DFT results

r²SCAN+rVV10 run on LiSbN2 (I41/amd, tetragonal) finished: net magnetization = 0.00 μB per atom
r²SCAN+rVV10 run on Ag2CdSnS4 (I-4) finished: net magnetization = 0.00 μB per atom
r2SCAN run on Mn5B2As (I4/mcm, tetragonal) finished: net magnetization = 1.39 μB per atom
r2SCAN run on Ca2Pd2Sb (Fdd2) finished: net magnetization = 0.00 μB per atom
r²SCAN+rVV10 run on Cs6Sc8O15 (C2/m, monoclinic) finished: net magnetization = 0.00 μB per atom
r2SCAN run on Mn3Ge (P42/n, tetragonal) finished: net magnetization = 0.00 μB per atom; vs expt.: Mn3Ge (D0_22, I4/mmm): saturation moment per atom = 0.23 μB (298 K, composition Mn3.4Ge)
r²SCAN+U+rVV10 run on Cu2Sc2O5 (Pna21, orthorhombic) finished: net magnetization = 0.00 μB per atom
r2SCAN run on LiZr2N3 (C2/m) finished: net magnetization = 0.00 μB per atom
r2SCAN run on Ba2(SO4)2·H2O (P21/m, monoclinic) finished: net magnetization = 0.00 μB per atom
r2SCAN run on CaYNiGa3 (I-4m2, tetragonal) finished: net magnetization = 0.00 μB per atom
r²SCANh run on Mg16Hf15TiN32 (P-4m2) finished: net magnetization = 0.00 μB per atom
r²SCAN+rVV10 run on CuGa2AsTe2 (I-4m2, tetragonal) finished: net magnetization = 0.00 μB per atom